Pd$_3$AlPb$_2$Br$_2$ (Imm2) by rev-vdW-DF2 -> distance from bromine to the furthest atom in its first coordination sphere 2.896 angstrom
ZnSnO3 (R32), +2.4% biaxial strain in the (0001) plane by DFT (PBE) -> volume per atom 12.2 A^3/atom
rhombohedral boron carbide by r²SCAN+SOC -> volume per atom 7.4 A^3/atom
RhCu (P$\bar{6}$m2), under biaxial strain of +1% in the (0001) plane by CHGNet 0.3.0 (machine-learned potential) -> volume per atom 13.4 A^3/atom